Calculations on Y11Ni4In9 (Cmmm) with r2SCAN meta-GGA yield an Y 4d orbital occupancy per atom of 2.1, a band center ε_4d − EF of occupied Y states of -2.02 eV, a Ni 3d orbital occupancy per atom of 8.9, a band center ε_3d − EF of occupied Ni states of -1.91 eV, an In 5s orbital occupancy per atom of 1.1 and a band center ε_5s − EF of occupied In states of -5.92 eV.

With r2SCAN+rVV10, we obtain for orthorhombic Cl2 O1 Ru1 (Immm) an average Ru Bader charge of 1.61 e, an average O Bader charge of -0.84 e and an average Cl Bader charge of -0.38 e.

Calculations on trigonal Cu2 Sr1 Te2 (P-3m1) with r2SCAN+rVV10 yield a formation energy per atom of -0.76 eV/atom.

Calculations on orthorhombic Co1 Ga4 Th1 (Cmcm) with r2SCAN meta-GGA yield a shear modulus of 57.1 GPa, an E of 146 GPa, a ν of 0.28, a volumetric mass density of 8.94 g/cm3, a K of 109 GPa and a Ranganathan–Ostoja-Starzewski anisotropy index of 0.30.

With r2SCAN+rVV10, we obtain for monoclinic Br3 Ga1 Tl1 (P21/c) a Br 4p orbital occupancy per atom of 5.3 and an occupied Br 4p band center relative to the valence band maximum of -2.05 eV.

Calculations on Ca2Au6In3 (Cmmm) with r2SCAN meta-GGA yield an average Ca Bader charge of 1.44 e, an average Au Bader charge of -0.77 e and an average In Bader charge of 0.58 e.

Calculations on SrRhSn (C2/m) with r2SCAN meta-GGA yield an imaginary part of the interband dielectric function at 3 eV of 7.2 and an imaginary part of the interband dielectric function at 5 eV of 6.0.

Calculations on hexagonal In1 Pd1 Pt1 Y1 (P-6m2) with r2SCAN meta-GGA yield a reflectivity at 450 nm of 40 %, a reflectivity at 550 nm of 43 %, a reflectivity at 633 nm of 55 % and a reflectivity at 650 nm of 57 %.

With r2SCAN+rVV10, we obtain for orthorhombic Au1 Cs1 Te1 (Pmma) an Au–Te nearest-neighbor distance of 2.62 Å and a Cs–Au nearest-neighbor distance of 3.71 Å.

Calculations on orthorhombic Au4 K2 Mg1 S4 (Ibam) with r2SCAN meta-GGA yield a K 3p orbital occupancy per atom of 6.0, an occupied K 3p band center relative to the valence band maximum of -13.51 eV, an Au 5d orbital occupancy per atom of 9.6, an occupied Au 5d band center relative to the valence band maximum of -2.85 eV, a S 3p orbital occupancy per atom of 5.0 and an occupied S 3p band center relative to the valence band maximum of -2.62 eV.

Calculations on orthorhombic Cu1 Sn1 (Pnma) with r2SCAN meta-GGA yield an imaginary part of the interband dielectric function at 3 eV of 12 and an imaginary part of the interband dielectric function at 5 eV of 5.1.

With r2SCAN meta-GGA, we obtain for Sr2MgIn3Ga4 (P-4m2) an electric field gradient Vzz at Sr of 1.89 ×10²¹ V/m², an asymmetry parameter η of the Sr EFG tensor of 0.84, a Sr quadrupolar coupling constant CQ (absolute value) of 14.0 MHz, a position of the highest-frequency peak in the strontium NQR spectrum of 2.19 MHz, an electric field gradient Vzz at Mg of -1.11 ×10²¹ V/m² and an asymmetry parameter η of the Mg EFG tensor of 0.00.

Calculations on Pd2ZnAl (Fm-3m) with r2SCAN meta-GGA yield a Pd–Al nearest-neighbor distance of 2.63 Å and a Pd–Zn nearest-neighbor distance of 2.63 Å.

Calculations on rhombohedral Li4 Sb1 Se8 Y3 (R-3m) with r2SCAN shifted to the HSE06 gap yield a n(E ⊥ c) at 589 nm of 3.10 and an index of refraction along c at a wavelength of 589 nm of 2.86.

Calculations on orthorhombic Co1 Fe2 Pt5 (Pbam) with r2SCAN meta-GGA yield a Fe 3d orbital occupancy per atom of 6.4, a band center ε_3d − EF of occupied Fe states of -3.98 eV, a Co 3d orbital occupancy per atom of 7.7, a band center ε_3d − EF of occupied Co states of -2.54 eV, a Pt 5d orbital occupancy per atom of 9.0 and a band center ε_5d − EF of occupied Pt states of -3.74 eV.

Calculations on tetragonal Ba1 Fe1 Si3 (I4mm) with r2SCAN meta-GGA yield a Bader volume averaged over Ba sites of 23.1 Å3, a Bader volume averaged over Fe sites of 15.2 Å3 and a Bader volume averaged over Si sites of 19.2 Å3.